Simulation summary

orthorhombic Nd2Te3 [Pnma, #62], for T = 600 K / r²SCAN+rVV10 / cubic anharmonic force as a percentage of the harmonic force at classical thermal displacements 25 / percentage contribution of four-phonon processes to the scattering of heat-carrying phonons 14 / percentage of κ_lat carried by phonon coherences 22
monoclinic Fe(NH3)2C2O4 [C2/c, #15] / r²SCAN+U+rVV10 / upper limit of the phonon spectrum 3498 cm-1 / highest Γ-point LO phonon wavenumber 3498 cm-1 / mean phonon frequency 1032 cm-1 / first-moment Debye temperature 1980 K / maximum phonon gap width Δω_max 1646 cm-1 / energy of zero-point lattice vibrations 192.0 meV atom⁻¹